DFT results

Task: estimate the DFT (LDA) result for the (1 0 0) facet of CrP₂ in C2/m (14.1 Å film).
Answer: average DOS within approximately ±0.2 eV of the Fermi level 0.429 states/eV per atom

Q: What does hybrid DFT (HSE06) give for Cd₂Pb₂S₅Sn in Cm?
A: The cell volume per atom is 25.3 A^3/atom.

Task: estimate the r2SCAN+SOC result for Mg₂PtSr in R3m.
Answer: average DOS within approximately ±0.4 eV of the Fermi level 0.518 states/eV per atom

Task: estimate the DFT (r2SCAN) result for a neutral Co vacancy in Rh4Co in I4/m (30-atom cell).
Answer: average DOS within approximately ±0.4 eV of the Fermi level 1.238 states/eV per atom, electron spin polarization in an energy window around EF -4.76 %, net spin magnetisation per cell 17.27 μB and largest atomic spin magnetic moment 2.241 μB